First-principles data

| Crystal | Space group | System | Functional | Result |
|---|---|---|---|---|
| NiIn2 | Fm-3m | V_In (q = 0) center, calculated in a cell of 24 atoms | optB88-vdW | density of electronic states g(E) within roughly 0.4 eV on either side of the Fermi level 0.468 states/eV per atom |
| ZnSiCS | R3m | N_C center, 1 of 7 replaced | DFT (r2SCAN) | density of electronic states g(E) within roughly 0.4 eV on either side of the Fermi level 0.144 states/eV per atom |
| CoPt2Ni | P2/m | - | DFT-PBEsol | density of electronic states g(E) within roughly 0.4 eV on either side of the Fermi level 1.282 states/eV per atom; spin polarization near the Fermi level -47.29 %; maximum local spin moment 1.927 Bohr magnetons |
| YB2C2 | P4/mbm | Ta substituting for Y, 1 in 8 | rev-vdW-DF2 | density of electronic states g(E) within roughly 0.4 eV on either side of the Fermi level 0.159 states/eV per atom |
| VCrCSi | R3m | Ta_V center, 14.3% Ta substitution | DFT (r2SCAN) | density of electronic states g(E) within roughly 0.4 eV on either side of the Fermi level 0.571 states/eV per atom; spin polarization near the Fermi level 3.33 %; total spin moment ms of the cell 17.17 Bohr magnetons; maximum local spin moment 2.718 Bohr magnetons |
| CsCl-type TaW | - | V_W (q = 0) center, calculated in a cell of 32 atoms | BLYP | density of electronic states g(E) within roughly 0.4 eV on either side of the Fermi level 0.766 states/eV per atom |
| TaNbN2 | P-6m2 | - | DFT-PBEsol | density of electronic states g(E) within roughly 0.4 eV on either side of the Fermi level 0.192 states/eV per atom |
| FeGa | Pm-3m | Pb substituting for Ga, 1 in 16 | DFT-PBEsol | density of electronic states g(E) within roughly 0.4 eV on either side of the Fermi level 1.118 states/eV per atom; spin polarization near the Fermi level -45.97 %; maximum local spin moment 1.082 Bohr magnetons |